Computed values

Formula	System	Theory	Remark	Result
4H-SiC(0001) surface with every top Si atom bearing one H, once 6.1 HCl/nm² have been adsorbed	reaction HCl(g) → HCl(surface, split or whole), 0.98 nm² cell	HSE06//r2SCAN+rVV10	r2SCAN+rVV10 missed its lab check on metals; a rebuilt layer, which a real surface needn't reach; on the hexagonally stacked one of this polytype's two terraces	average ΔE of reaction over the coverage range from zero to the present coverage -0.43 eV; average reaction energy from 4.1 per nm² to this coverage -0.40 eV
Si(111), with one F on each top Si atom, after adsorbing 10.4 F per nm²	reaction HF(g) → F(surface) + 1/2 H2(g), 1.15 nm² cell	HSE06//r2SCAN+rVV10	r2SCAN+rVV10 missed its lab check on metals; a rebuilt layer, which a real surface needn't reach	average ΔE of reaction over the coverage range from zero to the present coverage -1.01 eV
diamond(100)-(2×1), with one H on each dimer atom, after adsorbing 3.0 HCl per nm²	reaction HCl(g) → HCl(surface, split or whole), 1.01 nm² cell	rev-vdW-DF2//r2SCAN+rVV10	r2SCAN+rVV10 missed its lab check on metals; a rebuilt layer, which a real surface needn't reach	average ΔE of reaction over the coverage range from zero to the present coverage 0.17 eV; average reaction energy from 2.0 per nm² to this coverage -0.26 eV
rearranged form of fluorinated wurtzite ZnO(10-10), with F, after replacing 4.5 O per nm² by 2 F each	reaction O(surface) + F2(g) → 2 F(surface) + 1/2 O2(g), 1.34 nm² cell	rev-vdW-DF2//r2SCAN+rVV10	not checked against measurements; a rebuilt layer, which a real surface needn't reach	average ΔE of reaction over the coverage range from zero to the present coverage -3.83 eV
initially bare anatase TiO2(001), after replacing 7.0 O per nm² by 2 Br each	reaction O(surface) + 2 HBr(g) → 2 Br(surface) + H2O(g), 1.28 nm² cell	rev-vdW-DF2//r2SCAN+rVV10	not checked against measurements; a rebuilt layer, which a real surface needn't reach; the starting surface has a lower form	average ΔE of reaction over the coverage range from zero to the present coverage -0.83 eV; average reaction energy from 5.5 per nm² to this coverage 0.12 eV
restructured clean m-ZrO2(001) after substituting 2 Br for each of 0.9 O atoms per nm²	reaction O(surface) + 2 HBr(g) → 2 Br(surface) + H2O(g), 1.07 nm² cell	HSE06//r2SCAN+rVV10	not checked against measurements	average ΔE of reaction over the coverage range from zero to the present coverage -2.61 eV